Simulation summary

[r2SCAN] F impurity in a Σ7 [1̄11](321) symmetric tilt boundary of FCC Cu, dopant on Cu site, 1.05 dopant atoms/nm²: min. F-Cu interatomic distance, d_min = 2.11 Å, Bader partial charge on the F solute = -0.77 e, grain boundary expansion relative to the clean boundary, measured along the boundary normal = -0.02 Å